Simulation summary

ZrMo3N4 (space group P2/m) by SCAN -> volume 10 Å³/atom